Simulation summary

Formula	Symmetry	Case	Method	Remark	Result
MgBe2N2	P-3m1, No. 164	neutral Mg vacancy (V_{Mg}), 45-atom cell	PBEsol	doubtful: the moment doesn't fit the electron count, so bands are partly filled on this k-mesh	net spin moment of the cell 0.591 μB; largest spin moment on one atom 0.029 μB
V2P	Pnma, No. 62	Hf replacing vanadium (Hf_{V}) (13-fold site), 1 in 16	rMS-RPBEl	doubtful: it includes the strain energy of another functional's geometry	substitution energy -0.56 eV
Pd3Au2Al	Cmmm	Zn substituting for Pd (13-fold site), 5.56% Zn	PBEsol	-	density of states within about 0.4 eV of the Fermi level 0.303 states/eV per atom
Ba3La4O9	R3, No. 146	Lu replacing La (Lu_{La}) (site 4 of 4), 1 in 8	HSE06	-	calculated widest gap near the Fermi level 4.423 eV; calculated gap between filled and empty levels 4.423 eV
V2MoS6	C2/m, No. 12	-	r2SCAN+D3(BJ)	-	mean spacing of the layers 5.964 Å
RhPt2	I41/amd, No. 141	-	WC	-	density of states within about 0.4 eV of the Fermi level 1.618 states/eV per atom
NbPd14Ag	P4/mmm, No. 123	-	PBEsol	-	density of states within about 0.4 eV of the Fermi level 1.115 states/eV per atom
(101) La3V2N6 surface	I4/mmm, No. 139	7.6 Å film	r2SCAN+SOC	-	work function 2.97 eV
LaNiIn	P31m, No. 157	Cd replacing In (Cd_{In}), 1 in 9	mBEEF	doubtful: it includes the strain energy of another functional's geometry	substitution energy 0.51 eV
(001) PdGa surface	P213, No. 198	7.3 Å film	r2SCAN+D3(BJ)-ATM	doubtful: it includes the strain energy of another functional's geometry	surface energy 1.39 J/m²
BPSe4	P222, No. 16	As replacing Se (As_{Se}) (site 1 of 2), 1 in 32	HSE06+D3	-	calculated widest gap near the Fermi level 1.151 eV; calculated gap between filled and empty levels 0.912 eV; largest spin moment on one atom 0.164 μB
ScZrRu2	Fm-3m, No. 225	neutral Zr antisite on the Ru site (Zr_{Ru}), 32-atom cell	PBEsol	doubtful: the average over energy may be far from the value at the Fermi level itself, and can even change the other way	density of states within about 0.4 eV of the Fermi level 0.556 states/eV per atom
SnGe6STe6	Cm	neutral O interstitial, 42-atom cell, from the pure elements	r2SCAN+rVV10	-	defect formation energy -0.70 eV
Sr2CuZn7	C222	Li substituting for Zn (site 4 of 5), 1 in 21	r2SCAN	-	lattice constant a 6.169 Å; lattice constant b 6.216 Å; lattice constant c 10.38 Å; mean distance from the doped site to its 5 nearest neighbours 2.664 Å; change in volume per atom 0.762 %
W2Ir9Pt	P4/mmm, No. 123	neutral Pt vacancy (V_{Pt}), 48-atom cell	PBEsol	-	density of states within about 0.4 eV of the Fermi level 0.676 states/eV per atom
Zr2FeAl3	R-3m, No. 166	Sc replacing Zr (Sc_{Zr}), 1 in 8	r2SCAN	-	density of states within about 0.4 eV of the Fermi level 0.682 states/eV per atom; spin polarisation near the Fermi level 0.50 %; largest spin moment on one atom 2.637 μB
Y2C electride	R-3m	(10-11) surface, 12.2 Å film	PET-OMAD-S (machine-learned potential)	-	surface energy 0.94 J/m²
(100) RbCuFCl2 surface	I4/mcm, No. 140	10.9 Å film	HSE06	-	calculated band gap 0.00 eV
(010) Ba3LaO4 surface	C2/m, No. 12	5.7 Å film	vdW-DF-cx	-	density of states within about 0.2 eV of the Fermi level 0.322 states/eV per atom
(100) MgGa2GeN4 surface	I-42m, No. 121	4.6 Å film	PBEsol+D3	doubtful: it includes the strain energy of another functional's geometry	surface energy 3.34 J/m²
Ba2Ga3Al4Si	P-4m2, No. 115	-	r2SCAN+D3(BJ)	doubtful	density of states within about 0.4 eV of the Fermi level 0.197 states/eV per atom
HfFeB4	Cmmm	(010) surface, 9.0 Å film	PBEsol	-	density of states within about 0.2 eV of the Fermi level 0.364 states/eV per atom
Mg2CdY3PtCu2	Amm2	-	rSCAN	doubtful: it includes the strain energy of another functional's geometry	energy of formation -0.49 eV per atom
Ta2MoGa	P4/mmm	Sn substituting for Ga, 1 in 8	r2SCAN+rVV10	-	density of states within about 0.4 eV of the Fermi level 0.527 states/eV per atom